When the earliest intermediate in the cleavage of the Si-N bond joining Si(CH₃)(OH)₂ to NHSiH₃ (a SiCN cluster model) by aqueous HF₂⁻ accompanied by NH₄⁺ (3 further explicit waters, etchant at 1 mol/L, its parts already together, associative path; at this point: adduct) is calculated with B3LYP-D4/C-PCM, the length of the Si–N bond to the leaving group is 1.739 angstrom, the Si–F distance to the incoming group is 1.796 angstrom and the angle subtended at the central atom by the added group and the leaving group is 88 °.
We ran B3LYP-D4/C-PCM on the first intermediate in the aqueous cleavage of the Si-N bond of Si(OSiH3)3-NHSiH3 (a cluster model of silicon oxynitride) by F⁻ with NH4⁺ (3 further explicit waters, etchant at 1 mol/L, its parts already together, associative path; at this point: adduct) and found that its length of the Si–N bond to the leaving group is 1.742 angstrom, its Si–F distance to the incoming group is 1.793 angstrom and its angle subtended at the central atom by the added group and the leaving group is 89 °.
When the third transition state in the aqueous cleavage of the Si-N bond of Si(NH2)2(OH)-N(SiH3)2 (a cluster model of silicon nitride) by HF with H3PO4 (3 further explicit waters, etchant at 1 mol/L, its parts already together, associative path; at this point: Si-F forms and 2 H transfers) is calculated with B3LYP-D4/C-PCM, the length of the Si–N bond to the leaving group is 1.744 angstrom, the imaginary frequency magnitude is 98 cm⁻¹, the length of the partially formed Si-F bond is 2.584 angstrom and the bond angle between the attacking and departing groups is 174 °.
When the transition state of the gas-phase ligand exchange Rh(Me-amd)(CO)2 + SiH3N(CH3)2 → Rh(N(CH3)2)(CO)2 + SiH3N(C(CH3)(NCH3))(CH3) (singlet path, step 1 of 2; Me-amd: N,N'-dimethylacetamidinate) is calculated with ωB97X-D3(BJ), the Si-N internuclear distance for the bond formed in going from reactants to products is 2.71 angstrom and the Mayer bond order of the Si–N bond formed in the reaction is 0.10.
When the third reaction intermediate for water-induced, NH₃-promoted rupture of the Si-N bond in a Si(NHSiH₃)₂(NH₂)-NHSiH₃ cluster representing silicon nitride, in aqueous solution (3 further explicit waters, etchant at 1 mol/L, associative path; at this point: adduct) is calculated with B3LYP-D4/C-PCM, the length of the Si–N bond to the leaving group is 2.002 angstrom, the Si–O distance to the incoming group is 1.642 angstrom and the angle subtended at the central atom by the added group and the leaving group is 87 °.
When the first intermediate in the aqueous hydrolysis of the Si-N bond of SiF₃-NHSiH₃ (a cluster model of silicon nitride) (2 further explicit waters, in pure water, associative path; at this point: adduct) is calculated with B3LYP-D4/C-PCM, the length of the Si–N bond to the leaving group is 1.712 angstrom, the Si–O distance to the incoming group is 1.740 angstrom and the angle subtended at the central atom by the added group and the leaving group is 124 °.
When the third reaction intermediate for water-induced, NH₃-promoted rupture of the Si-N bond in a Si(NH₂)(OH)₂-NHSiH₃ cluster representing silicon nitride, in aqueous solution (3 further explicit waters, etchant at 1 mol/L, associative path; at this point: adduct) is calculated with B3LYP-D4/C-PCM, the length of the Si–N bond to the leaving group is 1.968 angstrom.
We ran B3LYP-D4/C-PCM on the fourth transition state in the aqueous cleavage of the Si-N bond of Si(NH2)(OH)2-N(SiH3)2 (a cluster model of silicon nitride) by HO2⁻ (keeping its O-O bond) (3 further explicit waters, etchant at 1 mol/L, associative path; at this point: H transfer) and found that its length of the Si–N bond to the leaving group is 1.998 angstrom and its imaginary frequency magnitude is 192 cm⁻¹.